First-principles data

Compound & Space group & System & Theory & Remark & Isotropic hf interaction constant a of ⁶⁹Ga [MHz] & ⁶⁹Ga anisotropic hyperfine parameter b (A∥ = a + 2b) [MHz] \\
\hline
wurtzite GaN & P6_3mc & complex of Mn replacing Ga and a H interstitial (Mn_Ga–H_i), charge +1, spin 2, about Cs symmetry, nucleus: Ga with 4 N at 1.93 to 1.95 Å, 3.32 Å from the atom with the most spin, mean of 2 alike & PBEsol on HSE06 geometries & the isotropic part lacks core polarization & 22.2 & 1.42 \\
beta-Ga2O3 & C2/m & Ti on Ga's site next to Zn on Ga's site, charge +1, spin 1/2, on the Ga site with 4 O at a mean 1.84 Å and the Ga site with 6 O at a mean 2.00 Å, about C1 symmetry, nucleus: Ga with 4 O at 1.81 to 1.91 Å, 1.91 Å from the atom with the most spin & r2SCAN on HSE06 geometries & the isotropic part lacks core polarization; in a test radical the isotropic part was over 25% off the all-electron value & -64.6 & -1.27 \\